DFT results

Mn2CoSn [F-43m], (1 1 0) face, film 6.3 angstroms in thickness / HSE06 (remark: doubtful) / vacuum work function 4.07 eV
LaZn2As2 [P-3m1], (11-20) face, film 8.5 angstroms in thickness / PBEsol / electronic density of states near the Fermi level (within about 0.2 eV) 0.590 states/eV per atom
Sc4Pd2Ag [R-3m], (0001) surface, 14.8 Å film / HSE06 (remark: doubtful: it includes the strain energy of another functional's geometry) / γ_surf 1.07 J m-2
AlGa4P2As3 [Cm] / PET-OMAD-S+D3(BJ) (machine-learned potential) / G_VRH 40.34 GPa / E_VRH 102.8 GPa / highest Gamma-point phonon wavenumber of the calculated cell 437.0 cm^-1 / Al5P2As3–Ga5P2As3 mixing energy (Imm2 endmembers as reference) -1.345 meV/atom / Poisson's ratio νH in the Hill approximation 0.274 / Vickers hardness predicted by an empirical model 6.092 GPa
TiTa5Al2C4 [P3m1], Hf-for-Ti substitution (Hf_Ti), substitution level 1/4 / HSE06 / ΔE_sub 0.32 eV
TiVRhGa [F-43m] / HISS / theoretical widest band gap in the vicinity of the Fermi level 1.100 eV / theoretical energy gap between occupied and unoccupied states 1.100 eV / largest atomic spin magnetic moment 2.593 μB
AlVNb2O8 [Cm] / LDA / magnetic moment per atom 0.17 Bohr magnetons per atom
Au (gold) [Fm-3m], substitutional Rh (Rh_Au), substitution level 1/27 / HSEsol (remark: doubtful) / electronic density of states near the Fermi level (within about 0.4 eV) 0.204 states/eV per atom
BaSrAu6Ga4 [P6/mmm] / TM (remark: doubtful) / electronic density of states near the Fermi level (within about 0.4 eV) 0.472 states/eV per atom
Zr3Ti2S10 [C2/m], sheet, 2L / HISS / EA 5.46 eV
La3RhSe2 [I4/mmm], (110) surface, 12.1 Å film / HSE06 / electronic density of states near the Fermi level (within about 0.2 eV) 0.436 states/eV per atom
La5Sn2O12 [C2/m], neutral vacancy on the Sn sublattice (V_Sn), periodic cell with 38 atoms / PBEsol / electronic density of states near the Fermi level (within about 0.4 eV) 0.862 states/eV per atom
SrTiF6 (strontium hexafluorotitanate) [R-3m], (11-20) face, film 14.3 angstroms in thickness / HSE06 / theoretical Eg^dir 6.805 eV
Mg2ScZn [F-43m], neutral Mg vacancy (next to 4 Mg and 4 Zn), 32-atom cell / HSE06 / electronic density of states near the Fermi level (within about 0.4 eV) 0.342 states/eV per atom
Pb4S3Se [R-3m], Sn substituting for Pb (next to 6 S), 1 in 16 / DD-r²SCANH / theoretical widest band gap in the vicinity of the Fermi level 0.643 eV / theoretical energy gap between occupied and unoccupied states 0.643 eV
tetragonal scheelite bismuth vanadate [I41/a], Ni-for-vanadium substitution (Ni_V), substitution level 1/4 / r²SCAN / ΔE_sub 9.08 eV
V2TiMoO8 [Immm], (001) surface, 9.8 Å film / LDA / magnetic moment per atom 0.24 Bohr magnetons per atom
Pb8Se5Te3 [C2/m], Sb-for-Te substitution (Sb_Te) (site 1 of 2), substitution level 1/9 / HSE06 / ΔE_sub 1.69 eV
beta-GaSe [P63/mmc], Ir substituting for Ga, 1 in 16 / BEEF-vdW (remark: doubtful) / net spin magnetic moment per cell 0.223 μB / largest atomic spin magnetic moment 0.133 μB
La6GaSb2 [P-62m], (10-10) face, film 7.4 angstroms in thickness / r²SCAN / avg. NN distance rNN 3.151 Å / extent of the slab's atomic coordinates along the surface normal 5.991 Å / smallest interatomic separation 3.077 Å
LiH2N, Ni substituting for Li in a sheet, 8.33% Ni / LDA (remark: doubtful) / ionization potential (IP) 4.11 eV
K2HfNbO6 [Fm-3m], Ba-for-K substitution (Ba_K), substitution level 1/8 / r²SCAN / ΔE_sub -4.88 eV
In2Ga3AlSb6 [Pm], Si-for-Al substitution (Si_Al), substitution level 1/4 / LDA / theoretical energy gap between occupied and unoccupied states 0.000 eV
BaMn3As3 [P63/m] / PBEsol+DMFT / max. long-lived d moment (PM state) 0.756 μB / highest instantaneous on-site magnetic moment of the d electrons 2.120 μB / QP mass enhancement 1.863